{"compound": "trigonal TiNb₃Sn₂C₂", "space_group": "No. 156", "method": "r2SCAN meta-GGA", "net magnetization [Bohr magnetons per atom]": 0.00}